* H_i at the SiO2/GaN interface for both polarities of GaN, depth 2.4 Å in amorphous SiO2 from interface 2 (N-polar (000-1) GaN/a-SiO2), q = +1: bonded to 1 O, q = -1: bonded to 1 Ga: HSE06 hybrid DFT (remark: one site in one model) net spin moment of the cell at charge +1 0.00 Bohr magnetons, d(H–O), shortest bond of the H atom, q = +1 1.033 Å, atomic charge of H in the intrinsic atomic orbital basis, charge state +1 0.40 e
* the reaction H2* → 2 H* on Si-terminated tetragonal MoSi2(112) precovered with 16.9 F per nm², 1.24 nm² cell: r²SCAN+rVV10//rev-vdW-DF2 (remark: the same calculation in rev-vdW-DF2 missed its lab check on clean surfaces' barriers; the surface itself rearranges; the barrier may be too high, as the path starts above the reactants' lowest state; the layer rearranges into a higher form than its reference, and a lower one may exist; may include a further rebuilding of the surface; the saddle is mainly another motion than the bond's breaking) Ea from the adsorbed reactant 1.26 eV, transition-state energy relative to the separately adsorbed products 1.40 eV
* isolated slab with 6 metal-atom layers built from bulk ferroelectric Pca21 ZrO2 in the (010) orientation, polar along c, each face carrying 1 HF per 27 Å² surface cell: HSE06 on r²SCAN+rVV10 geometries (remark: this method missed its lab check; sensitive to the arrangement of H; the k-mesh can miss a band edge) mean bulk-based ionization potential (IP) of the top and bottom surfaces 9.02 eV
* cubic Fe (Im-3m): RPBE cell length a 2.861 Å; vs measured: a = 2.866 Å (bcc, 293 K, high-purity iron)
* formation of Mo(CO)2* and NH3* from Mo(NH3)(CO)2* on the Mo/N-terminated (001) facet of β-phase Mo2N: RPBE//rev-vdW-DF2 (remark: this method puts whole depositions too far uphill; the surface itself rearranges; the program warned about an electronic state) ΔE_rxn (species adsorbed separately) 0.06 eV
* wurtzite Al0.67Sc0.33N alloyed with Ga at 8.33% of the cation sites, (0001)-oriented film at +2% biaxial strain, single Al28Sc16Ga4N48 special quasirandom structure, lowest unconstrained polarization-switching path found for 48 formula units: r²SCAN+rVV10 volume per cation site (TS) 23.36 Å^3, c/a at the transition state 1.459, calculated VBM–CBM gap (at the transition state) 2.81 eV
* (0001) face of beta-Si3N4 carrying 6.0 NH2 sites and 6.0 NH sites per nm², band of the rock of NH2 bonded to Si (the lower in wavenumber of 2 such; one mode per cell) at the reacting site after the step N-H* + HfCp(NMe2)3 → N-Hf(C5H5)(NMe2)2* + HNMe2, supercell cross-section 1.5 nm²: rev-vdW-DF2 (remark: not checked against measurements; the product may have lower forms; less sure, as it couples to atoms that were held) absolute IR intensity A per cell (E-field perpendicular to the surface) 14 km/mol
* amorphous phase of In-Ga-Zn-O with 2:1:2 cation stoichiometry, O atom (bonded to 1 In and 3 Zn at 2.00 to 2.09 Å), defect-free, melt-quenched sample 3: LAK on r²SCAN geometries (remark: such values missed their lab check; a learned potential made the glass) NQCC C_Q for ¹⁷O 1.41 MHz